First-principles data

formula & functional & remark & total magnetic moment (spin only) in charge state -2 [μB] & nearest-neighbor S–Sn distance in charge state -2 [angstrom] & q$_{Bader}$(S), charge state -2 [e] \\
\hline
O-site S in free-standing SnO single layer & hybrid DFT (HSE06) & such sites, shapes and spins missed their lab check & 0.0 & 2.57 & -1.07 \\